{"formula": "monoclinic CuF2", "sg": "P21/c", "xc": "DFT (r2SCAN)", "n(Cu 3d) per atom summed over filled states": 9.1, "occupied Cu 3d band center relative to the valence band maximum [eV]": -1.94, "n(F 2p) per atom summed over filled states": 5.7, "occupied F 2p band center relative to the valence band maximum [eV]": -4.38}
{"formula": "C16H16HgN2O8S2", "sg": "P-1, no. 2", "xc": "r2SCAN+rVV10", "n(C 2p) per atom summed over filled states": 2.8, "occupied C 2p band center relative to the valence band maximum [eV]": -4.95, "n(O 2p) per atom summed over filled states": 4.5, "occupied O 2p band center relative to the valence band maximum [eV]": -3.21, "n(S 3p) per atom summed over filled states": 3.7, "occupied S 3p band center relative to the valence band maximum [eV]": -3.90}
{"formula": "La2Y2O", "sg": "P4/mmm", "xc": "r2SCAN+rVV10", "n(La 5d) per atom summed over filled states": 2.3, "normalized first moment of the occupied La 5d projected density of states about E_F [eV]": -1.01, "n(La 4f) per atom summed over filled states": 0.1, "normalized first moment of the occupied La 4f projected density of states about E_F [eV]": -1.25, "n(Y 4d) per atom summed over filled states": 1.8, "normalized first moment of the occupied Y 4d projected density of states about E_F [eV]": -0.91}
{"formula": "CoY4B14", "sg": "P4/mnc, no. 128", "xc": "DFT (r2SCAN)", "n(Y 4d) per atom summed over filled states": 1.9, "normalized first moment of the occupied Y 4d projected density of states about E_F [eV]": -3.81, "n(Co 3d) per atom summed over filled states": 7.8, "normalized first moment of the occupied Co 3d projected density of states about E_F [eV]": -2.31, "n(B 2p) per atom summed over filled states": 2.5, "normalized first moment of the occupied B 2p projected density of states about E_F [eV]": -4.67}
{"formula": "ZrAg3KS4", "sg": "P-43m, no. 215", "xc": "r2SCAN+rVV10", "n(K 3p) per atom summed over filled states": 6.0, "occupied K 3p band center relative to the valence band maximum [eV]": -13.27, "n(Ag 4d) per atom summed over filled states": 9.8, "occupied Ag 4d band center relative to the valence band maximum [eV]": -3.26, "n(Zr 4d) per atom summed over filled states": 2.9, "n(S 3p) per atom summed over filled states": 4.8}
{"formula": "LaCo2Ga5", "sg": "Immm", "xc": "DFT (r2SCAN)", "n(Ga 4s) per atom summed over filled states": 1.1, "normalized first moment of the occupied Ga 4s projected density of states about E_F [eV]": -6.53, "n(Ga 4p) per atom summed over filled states": 2.1, "normalized first moment of the occupied Ga 4p projected density of states about E_F [eV]": -3.51}
{"formula": "AuRbSe2S", "sg": "C2/c, no. 15", "xc": "r2SCAN+rVV10", "n(S 3p) per atom summed over filled states": 4.3, "occupied S 3p band center relative to the valence band maximum [eV]": -3.16}
{"formula": "La2FeC2", "sg": "Pnma", "xc": "DFT (r2SCAN)", "n(La 5d) per atom summed over filled states": 2.1, "n(La 4f) per atom summed over filled states": 0.2, "normalized first moment of the occupied La 4f projected density of states about E_F [eV]": -1.93, "n(Fe 3d) per atom summed over filled states": 6.7, "normalized first moment of the occupied Fe 3d projected density of states about E_F [eV]": -2.84, "n(C 2p) per atom summed over filled states": 3.2}